Computed values

We ran PBEsol on a cobalt-for-indium substitution in ZB indium(III) arsenide (charge state -1, 3 unpaired electrons) (remark: its small supercell probably lowers the symmetry; the host's gap nearly or wholly closes in this functional) and found that its bond-stretching force constant k between Co and its nearest As neighbor is 5.3 eV/Å² and its bond-stretching force constant between cobalt and each of its 2nd to 4th closest arsenic atoms is 4.9 eV/Å².